Calculated properties

compound, symmetry, case, theory, remark, result
tetragonal TiPbO₃, -, manganese at the titanium position, HSE06, -, distance between Mn and its nearest neighbor O in the 0 charge state 1.72 Å; manganese displacement from the lattice site in the 0 charge state 0.15 Å; distance between Mn and its nearest neighbor O in the -1 charge state 1.95 Å; manganese displacement from the lattice site in the -1 charge state 0.04 Å; distance between Mn and its nearest neighbor O in the -2 charge state 2.01 Å; manganese displacement from the lattice site in the -2 charge state 0.17 Å
added fluorine atom in amorphous Ti₄₂Si₈N₅₀, -, "in one cell, at the most stable site, with nearby atoms Si 1.69, Ti 2.29, N 2.55 Å away", r2SCAN, "a most stable site has a host atom moved to another place, and a lower one may have been missed; a learned potential made the glass", lowest of the three F vibrational frequencies with host atoms fixed 198 cm^-1; median of the three fluorine vibration frequencies in the frozen-host approximation 290 cm^-1; vibration frequency of the stiffest of the three fluorine modes in a static host 519 cm^-1
the aqueous equilibrium [Rh(NH3)5(H2O)]³⁺ + NH3 ⇌ [Rh(NH3)6]³⁺ + H2O, -, -, PBE0-D3(BJ)/SMD//B3LYP-D4 with 12 explicit outer waters, the same calculation in ωB97M-V/SMD missed its lab check; the method's mean absolute error on like measurements is 3.3 log units, base-10 logarithm of the binding constant K at 25 °C 6.6
"a 6-atom Re cluster on a free monolayer of MoS2, with one top S in 16 missing", -, "lowest form found, unreacted with the surface", HSE06+D3(BJ)//r²SCAN+rVV10, the same calculation in r2SCAN+rVV10 missed its lab check; each separated part has a vacancy of its own, Eb = [n E_adatom/slab − E_cluster/slab − (n − 1) E_slab]/n 0.00 eV
zinc-blende BN, -, "vanadium at the boron position, charge +1, spin 1/2, about D2d symmetry, nucleus: N with 3 B at 1.55 to 1.57 Å and 1 V at 1.79 Å, 1.79 Å from the atom with the most spin, mean of 4 alike", r²SCAN on HSE06 geometries, in a test radical the isotropic part was over 25% off the all-electron value, isotropic ¹⁴N hfcc -3.48 MHz; nitrogen-14 anisotropic hyperfine parameter (A∥ − a)/2 0.98 MHz
a shorted capacitor of polar (Pca21) Hf0.5Zr0.5O2 (001) between RuAl(110) electrodes, -, "8 cation planes thick, ordered alloy, CsCl-type RuAl strained to fit the film, abrupt single-domain model, polarization counted from cubic fluorite, with 1/2 F added for each outermost cation at its top interface, polarized toward the top interface, planes counted from the interface that the polarization points away from", r²SCAN+rVV10, not checked against measurements, Fermi-level density of states of cation layer 7 0.0038 per eV per cation; Fermi-level density of states of cation layer 8 0.095 per eV per cation
amorphous In-Ga-O with In:Ga = 3:1, -, "O atom (bonded to 2 In and 1 Ga at 1.87 to 2.11 Å), quenched sample no. 6, free of defects", r2SCAN, such values missed their lab check; a learned potential made the glass, ¹⁷O QCC (C_Q) 3.47 MHz; EFG asymmetry parameter η 0.66
H at an interstitial site in amorphous In-Sn oxide (In:Sn = 5:1 at. ratio), -, "electron chemical potential at the CBM, ½H₂ as the reservoir", r2SCAN, "a learned potential made the glass; the activation energy is too high, to judge by measurements on In-Ga-Zn oxides", "standard deviation over samples of the lowest formation energy plus long-range migration barrier, charge +1 0.09 eV"
gas-phase reaction Cu(iPr-amd) + CH₃ → Cu(CH₃CH(CH₂)NC(CH₃)NCH(CH₃)CH₃) + CH₄, -, "iPr-amd: N,N'-diisopropylacetamidinate", ωB97X-D3(BJ), -, reaction entropy change ΔS at 298 K and a pressure of 1 bar -14.1 J/(mol K)
Ru, P63/mmc, "randomly placed Sb atoms on Ru sites, 3.1 per 100 lattice sites", PBEsol, -, "electronic density of states at the Fermi energy, N(EF) 0.80 states/(eV atom)"
pristine β-Si₃N₄(0001), -, "Si atom (bonded to 3 H and N) of intact adsorbed SiH3(NiPr2), surface concentration Γ = 0.67 nm⁻²", HSE06 ΔSCF on r²SCAN+rVV10 geometries, "its lab check passed, but had no case like this; the surface is metastable, as it has a lower form; at best metastable, as a reacted form is lower", "Si 2p3/2 binding energy (referenced to the vacuum level of the adsorbate-free surface, calibrated to one measured line) 107.74 eV; XPS chemical shift of Si 2p3/2 from the substrate component 0.93 eV"
CoSi₂, Fm3̄m, "randomly distributed substitutional Pd on Co sites, mean over directions with stationary atoms, defect-to-lattice-site ratio 12.1:100, or 36% of the cobalt positions", r²SCAN + Kubo-Greenwood on PBEsol geometries, the extrapolation to zero broadening is over 20% unsure, residual resistivity ρ0 13.4 μΩ·cm; ρ_res/c (c = defect concentration) 1.1 μΩ cm per % of sites
Si–O bond cleavage in Si(OSiH₃)₂(OCH₃)-OSiH₃ (a cluster model of SiO₂) by H₃PO₄ in aqueous solution, -, "1 M etchant, 3 more waters treated explicitly, associative channel", B3LYP-D4/C-PCM, this method missed its lab check; a lower path may exist, G(top) − G(bottom) at 25 °C for the two points that set the ωB97M-V barrier 76.2 kJ mol⁻¹
N-incorporated SiO₂ on the polar surfaces of 4H-SiC, -, O atom (bonded to 3 Si at 1.76 to 1.79 Å; 4.5 Å from the defect's centre; 5.4 Å into the amorphous SiO2 from the interface at the Si face (0001) of 4H-SiC) at an O vacancy (charge +2; 2.3 Å into the amorphous SiO2 from the interface at the C face (000-1) of 4H-SiC) in a stack, r²SCAN ΔSCF on HSE06 geometries, atoms' shifts narrowly missed their lab check; one small model of the interface; not converged with the cell's size, O 1s binding energy shift relative to the average inside the defect-free amorphous SiO₂ 3.34 eV
monoclinic ZrO₂, -, "carbon at the oxygen position, threefold-coordinated O site, -2 charge state, free-carrier scattering neglected, defect concentration 1×10²⁰ cm⁻³", r²SCAN + T-matrix and Boltzmann transport, this method missed its lab check on dopants that give free carriers; the defect's scattering is probably a little low; the host's anharmonic force constants fit less well than usual, ⟨τph-def⁻¹⟩ at 1.5 THz (IFC perturbation only) 2.6 ns⁻¹; ⟨τph-def⁻¹⟩ at 2 THz (IFC perturbation only) 9.8 ns⁻¹; ⟨τph-def⁻¹⟩ at 3 THz (IFC perturbation only) 81 ns⁻¹; ⟨τph-def⁻¹⟩ at 4 THz (IFC perturbation only) 83 ns⁻¹; ⟨τph-def⁻¹⟩ at 6 THz (IFC perturbation only) 62 ns⁻¹; ⟨τph-def⁻¹⟩ at 8 THz (IFC perturbation only) 79 ns⁻¹
(110) CuCl, -, "ligand transfer Cl* + HI → I* + HCl, which hands I to a top Cu atom (originally bonded to 3 Cl), simulation cell with a 1.60 nm² cross-section parallel to the surface", HSE06-D3(BJ)//r²SCAN+rVV10, "r2SCAN+rVV10 missed its lab check on barriers; a lower path may exist; includes a rearrangement after desorption; the whole slab distorted, so it may not be the real surface", "max_(i<j) (Ej − Ei) along the reaction path, including desorption 0.37 eV"
amorphous Ga-Zn-O with Ga:Zn = 2:1, -, "O atom (neighbours Ga at 1.80 Å (which has 4 O), Ga at 1.91 Å (5 O), Ga at 1.96 Å (4 O); 2.47 Å from the defect) at an O vacancy holding two H (charge 0; as two H on metals; the missing O was bonded to 2 Ga and 1 Zn; nearest metals Ga at 1.7 Å, Zn at 1.8 Å, Ga at 2.1 Å, Ga at 3.0 Å and Ga at 3.3 Å)", r2SCAN, such values missed their lab check; a learned potential made the glass, ¹⁷O QCC (C_Q) 5.29 MHz; EFG asymmetry parameter η 0.60
amorphous In-Ga-Zn oxide (In:Ga:Zn = 2:1:1), -, "O atom (bonded to 4 In; 3.47 Å from the defect) at two interstitial H from a split H2 (charge 0; as one H on metal and a hydroxyl; the metals nearest to either H are In at 1.7 Å, Zn at 2.5 Å, Ga at 2.6 Å, In at 2.6 Å and Ga at 3.0 Å)", r2SCAN, "such values missed their lab check; a learned potential made the glass; the structure isn't a minimum in HSE06; the sign means little, as η is near 1", ¹⁷O QCC (C_Q) 2.51 MHz; EFG asymmetry parameter η 0.98
reaction HI* → H* + I* on Ni-terminated δ-Ni2Si(100) (axes b < a < c) precovered with 6.7 I per nm², -, 1.05 nm² of surface per periodic cell, optB88-vdW//rev-vdW-DF2, "the same calculation in rev-vdW-DF2 missed its lab check on clean surfaces' barriers; the barrier may be too high, as the path starts above the reactants' lowest state; the saddle is mainly another motion than the bond's breaking; the clean surface's value is doubtful", "coverage-induced shift of the transition-state energy from its clean-surface value, both relative to the gas phase 0.39 eV"
GaAs, F4̄3m, "Ga-site B at the 90° As-core Shockley partial, Burgers vector 1/6⟨112⟩, line along ⟨110⟩, glide plane (111), core structure: glide set, with the double-period reconstruction, one defect per 16.0 Å of line", HSE06 on r²SCAN geometries, the same calculation in r2SCAN missed its lab check in Si, binding energy to the dislocation (positive = attractive) at a Fermi level 0.25 eV above the VBM 0.43 eV; binding energy to the dislocation (positive = attractive) at a Fermi level 1.11 eV above the VBM 0.93 eV
amorphous In-Ga-O with In:Ga = 1:5, -, "O atom (bonded to 3 Ga; 2.69 Å from the defect) at interstitial H (charge -1; as a hydroxyl; nearest metals Ga at 2.2 Å, Ga at 2.3 Å, Ga at 2.3 Å, Ga at 2.6 Å and Ga at 2.7 Å)", r2SCAN, "not checked against measurements; a learned potential made the glass; metals trap two of the electrons, and in HSE06 such forms are almost never as stable as charge +1; includes a lasting rearrangement of the glass; without the cell's charged background, about 0.2 eV higher per unit of positive charge; with the core hole its sign may differ", "initial-state O 1s core-level binding energy shift relative to the O average in the defect-free film -0.39 eV; O 1s binding energy shift in the initial-state approximation, relative to the same atom without the defect -0.18 eV"
"SiO₂(101) (α-cristobalite, 4.9 single silanols/nm²)", -, "reaction O-Ga(NMe2)2* + H2O → O-Ga(NMe2)(OH)* + HNMe2 (co-reactant's ligand exchange; following O-H* + Ga(NMe2)3 → O-Ga(NMe2)2* + HNMe2; the grafted Ga is bonded to one O and one OH of the surface), calculated in a cell of 1.63 square nanometers", r²SCAN+rVV10, not checked against measurements, adsorption energy prior to reaction (negative values indicate binding) -0.96 eV; reaction energy from separated reactants to separated products -0.16 eV; reaction energy from separated reactants to separated products at the most favorable site found -0.24 eV; E(adsorbed products before desorption) − E(separated reactants) -1.42 eV; volatile by-product desorption energy 1.26 eV
"SiH₃CH₃(ads) → SiH₂CH₃(ads) + H(ads) on Mo₃Si(110) (Si termination, Si precoverage 17.7 nm⁻²)", -, 1.35 nm² of surface per periodic cell, rev-vdW-DF2, not checked against measurements; the surface itself rearranges; the layer rearranges into a lower form than its reference; the search may have missed a lower arrangement of the layer, reaction energy for separately adsorbed reactants and products -0.56 eV
gaseous Co(CO)(NO)(PMe3), -, name: carbonyl(nitrosyl)(trimethylphosphine)cobalt, binary-encounter-Bethe (BEB) theory on Hartree-Fock orbitals with an ωB97M-V threshold, not checked against measurements; its ionization threshold is unsure; spin-contaminated, 8 eV total electron ionisation (EI) cross-section 0.194 Å²; 10 eV total electron ionisation (EI) cross-section 0.537 Å²; 12 eV total electron ionisation (EI) cross-section 1.06 Å²; 15 eV total electron ionisation (EI) cross-section 2.15 Å²; 20 eV total electron ionisation (EI) cross-section 5.40 Å²; 30 eV total electron ionisation (EI) cross-section 11.4 Å²
uncoated W₂N(001) in the tetragonal β-Mo₂N structure type, -, "ordered monolayer of the thiol C10H5F17S (R-SH → RS* + ½ H2, R = 1H,1H,2H,2H-perfluorodecyl), 3.64 molecules per square nanometre, with 2 in the computational cell", BEEF-vdW on rev-vdW-DF2 geometries, "not checked against measurements; the uncoated surface has a lower, rebuilt form", reaction energy per molecule relative to the uncoated surface and gas-phase molecules (negative = favorable) -2.68 eV
"bilayer In₂S₃ in the α-In₂Se₃ structure with oppositely polarized layers (tetrahedral sides inward, AcBbA BcCaB stacking)", -, "with -2% biaxial strain applied, stacking notation starts at the bottom, capitals mark anions", HSE06-D3(BJ) on r²SCAN+rVV10 geometries, "not checked against measurements; a layer's own planes slip at some shifts, so it may keep its form only by symmetry", potential step ΔV (upper minus lower vacuum) 10.2 mV
a-In–Ga–Zn–O with cation ratio In:Ga:Zn = 2:1:3, -, "Zn atom (neighbours O at 1.90, 1.93, 1.95 and 1.98 Å; nearest metal Zn at 2.87 Å), quenched sample no. 7, free of defects", HSE06 ΔSCF on r²SCAN geometries, not checked against measurements; a learned potential made the glass, Zn 2p BE shift vs. mean Zn BE of the defect-free film -0.01 eV
a-In–Ga–Zn–O with cation ratio In:Ga:Zn = 1:2:1, -, "O atom (neighbours Ga at 1.88 Å (which has 4 O), Ga at 1.94 Å (5 O), Ga at 1.96 Å (4 O); 3.22 Å from the defect) at an O vacancy holding one H (charge +1; as H on metal; the missing O was bonded to 1 In and 2 Ga; nearest metals Ga at 1.8 Å, Ga at 2.2 Å, In at 3.3 Å, In at 3.4 Å and Ga at 3.5 Å)", HSE06 on r²SCAN geometries, such values missed their lab check; a learned potential made the glass, ¹⁷O QCC (C_Q) 5.98 MHz; EFG asymmetry parameter η 0.56
N vacancy near the interface of SiO2 on Si3N4 (model 2), -, "within a-Si₃N₄, 4.9 Å beyond interface 2, first shell of 3 Si", HSE06, one site in one model; a metastable level; the glass itself may hold the carrier; the carrier is trapped on other atoms nearby; its rebonding leaves an atom further out short of a bond; this method missed its lab check; includes rebonding, vertical charge transition level above the VBM of amorphous Si₃N₄ (charge +2 → +1) 3.58 eV; relaxation energy after the vertical transition from charge +2 to +1 2.66 eV; vertical charge transition level above the VBM of amorphous Si₃N₄ (charge +1 → +2) -0.89 eV; relaxation energy after the vertical transition from charge +1 to +2 1.82 eV; mass-weighted distortion ΔQ (+2/+1) 15.5 amu^½ Å
(011̄2) InF₃, -, "ligand transfer F* + BBr3 → Br* + BFBr2, which hands Br to a top In atom (originally bonded to 6 F), simulation cell with a 1.17 nm² cross-section parallel to the surface", r²SCAN+rVV10, -, length of the newly formed Br-In bond in the product 2.69 Å
HfO₂ with an interfacial layer of SiO₂ on Si₀.₇₅Ge₀.₂₅(001) strained to match silicon, -, O atom (bonded to 2 Si at 1.61 to 1.63 Å with an angle of 148°; 2.1 Å from the defect's centre; at the Si0.75Ge0.25/SiO2 interface at the channel's lower face) at a Si dangling bond (backed by two Ge and one O) with added Cl (charge 0; 0.5 Å into the amorphous SiO2 from the Si0.75Ge0.25/SiO2 interface at the channel's lower face) in a stack, HSE06 ΔSCF, atoms' shifts narrowly missed their lab check; one small model of the interface; the alloy is an ordered stand-in, "EB(O 1s) − mean EB(O 1s, interior of defect-free a-SiO₂ on the upper channel face) -1.11 eV"
"(CH₃)₃CN-elimination step of adsorbed Mo((CH₃)₃CN)2(N(CH₃)₂)2 on Mo(321) at an O areal density of 7.8 nm⁻², yielding Mo((CH₃)₃CN)(N(CH₃)₂)2* and (CH₃)₃CN*", -, 1.67 nm² of surface per periodic cell, rev-vdW-DF2, this method missed its lab check on clean surfaces' barriers; the clean surface's value is doubtful, "coverage-induced shift of the transition-state energy from its clean-surface value, both relative to the gas phase 2.36 eV"